First-principles data

We ran r2SCAN+D3(BJ) on As substituting for S (site 2 of 5) in NbW2S5Te (Cm) (20% As) and found that its average DOS within approximately ±0.4 eV of the Fermi level is 0.483 states/eV per atom.
We ran HSE06 on Ca₂Pt₂In₃Sn (Cm) and found that its ΔEf is -0.82 eV per atom.
When the (0 0 1) face of Ba₂Cu₄Zn₅ (C2/m) (film thickness 12.4 Å) is calculated with HSE06 (remark: doubtful: it includes the strain energy of another functional's geometry), the surface energy per unit area is 0.65 J/m^2.
When the (1 1 0) face of strontium tungstate (Cmc2₁) (film thickness 7.5 Å) is calculated with PBEsol, the ionisation energy is 5.83 eV.
We ran PBEsol on the neutral germanium vacancy (site 5 of 10) in SnGe₅ (P1) (Ge-rich case, periodic cell with 36 atoms) and found that its E_f is 1.79 eV.
When the (0 0 1) face of PdBiAs (P2₁3) (film thickness 9.5 Å) is calculated with r2SCAN+SOC (remark: doubtful: it includes the strain energy of another functional's geometry), the surface energy per unit area is 0.56 J/m^2.
We ran r2SCAN+rVV10 on neutral lithium in an interstitial position in V₂SnO₆ (P3̄1m) (cell size N_atoms = 27) and found that its average DOS within approximately ±0.4 eV of the Fermi level is 0.362 states/eV per atom, its spin polarization P close to the Fermi level is 99.73 %, its total spin magnetic moment of the cell is 7 μ_B and its largest on-site spin moment is 1.126 μ_B.
When substitutional scandium (12-fold site) in A15 chromium (1-in-32 replacement) is calculated with LDA (remark: doubtful: it includes the strain energy of another functional's geometry), the ΔE_sub is 2.22 eV.
We ran WC on KAgO₂ (Cmcm) (remark: doubtful: it includes the strain energy of another functional's geometry) and found that its ΔEf is -0.71 eV per atom.
We ran LDA on a lead-for-indium substitution in InGa₇Se₆S₂ (P3m1) (1-in-4 replacement) (remark: doubtful: the moment doesn't fit the electron count, so bands are partly filled on this k-mesh) and found that its total spin magnetic moment of the cell is 0.578 μ_B and its largest on-site spin moment is 0.092 μ_B.
We ran r2SCAN+D3(BJ)-ATM on a hafnium-for-indium substitution in delafossite silver indium oxide (R3̄m) (1-in-7 replacement) and found that its ΔE_sub is -4.53 eV.
When the (0 1 0) face of BaCuSbSe₃ (P2₁/m) (film thickness 6.2 Å) is calculated with r2SCAN, the surface energy per unit area is 0.45 J/m^2.
We ran r2SCAN on a hydrogen-for-carbon substitution (next to 5 Ti and 1 Zr) in TiZrCN (P4mm) (1-in-8 replacement) and found that its ΔE_sub is 1.02 eV.
When the (1 1 0) face of USeTe (Pnma) (film thickness 3.7 Å) is calculated with PBEsol+SOC, the ionisation energy is 4.68 eV.
When Bi substituting for Ag in AgAlS2 (P3m1) (1 in 9) is calculated with MS1, the total spin magnetic moment of the cell is 1.997 μ_B and the largest on-site spin moment is 0.503 μ_B.
We ran SOGGA on the (101̄0) face of Sr₆Pt₂Au (P3̄1m) (film thickness 12.9 Å) (remark: doubtful) and found that its average DOS within approximately ±0.2 eV of the Fermi level is 0.524 states/eV per atom.
We ran AM05 on the neutral platinum vacancy in TiPtNiZn (I4̄m2) (32-atom simulation cell, with respect to the elemental phases) (remark: doubtful: it includes the strain energy of another functional's geometry) and found that its E_f is 3.07 eV.
When a sheet of HfPt2S6 (R-3) (3 layers) is calculated with HSE06+D3, the calculated lowest direct band-gap energy E_dir is 2.383 eV.
When Ba₂IrPtGe (P4/nmm) is calculated with SOGGA (remark: doubtful: it includes the strain energy of another functional's geometry), the ΔEf is -0.55 eV per atom.
When the (010) surface of GdRu2B2 (Fddd) (4.4 Å film) is calculated with PBEsol, the surface energy per unit area is 2.11 J/m^2.
We ran optPBE-vdW on neutral copper on the tin site in Sr₂Cu₄SnGe₃ (P4̄m2) (cell size N_atoms = 40) and found that its average DOS within approximately ±0.4 eV of the Fermi level is 0.418 states/eV per atom.
When Sc₂ZrNiCu₂AlGa₂ (Amm2) is calculated with LDA (remark: doubtful: it includes the strain energy of another functional's geometry), the enthalpy of mixing ΔH_mix from the Amm2 end members Sc₂ZrNiCu₂Al₃ and Sc₂ZrNiCu₂Ga₃ is 3.037 meV/atom.
When HfNbTi₂O₈ (Cmmm) is calculated with AM05, the average DOS within approximately ±0.4 eV of the Fermi level is 0.520 states/eV per atom and the largest on-site spin moment is 0.015 μ_B.
When a neutral Si-on-Co antisite in Y2RuCoSi2 (P-4m2) (24-atom cell, from the pure elements) is calculated with HSE06 (remark: doubtful: it includes the strain energy of another functional's geometry), the E_f is 1.23 eV.
When the neutral platinum vacancy in LaPtAs (P6₃/mmc) (cell size N_atoms = 24) is calculated with r2SCAN, the mean outward displacement of first-shell atoms from the defect site is -0.075 Å and the max. displacement of host atoms is 0.075 Å.
When an iron-for-titanium substitution in ilmenite nickel titanate (R3̄) (1-in-8 replacement) is calculated with PBEsol (remark: not the ground state), the calculated electronic gap between occupied and empty levels is 0.000 eV.
We ran HSE12+SOC on the (010) surface of LiTlZnSe2 (C2/m) (4.1 Å film) (remark: doubtful: it includes the strain energy of another functional's geometry) and found that its surface energy per unit area is 0.26 J/m^2.
We ran r2SCAN on Sr₃CaRh₈ (Cm) (remark: doubtful: the average over energy may be far from the value at the Fermi level itself, and can even change the other way) and found that its average DOS within approximately ±0.4 eV of the Fermi level is 1.024 states/eV per atom.
We ran r2SCAN+SOC on Zr₂S (P3̄m1) and found that its average DOS within approximately ±0.2 eV of the Fermi level is 0.354 states/eV per atom and its avg. Fermi velocity vF is 3.884 10⁵ m/s.
We ran PET-OMat-S (machine-learned potential) on Co₂PtRh₁₂ (I4/m) and found that its Debye temperature from elastic wave velocities is 444.1 K.
When the neutral aluminum vacancy in Ti₄CrAlN₂ (P6̄m2) (32-atom simulation cell, with respect to the elemental phases) is calculated with mBEEF (remark: doubtful: it includes the strain energy of another functional's geometry), the E_f is 3.32 eV.
We ran r2SCAN+rVV10 on an atomically thin sheet of Ge₂Bi₂S₅ (P3̄m1) (2 monolayers) and found that its cleavage energy is 0.29 J/m^2.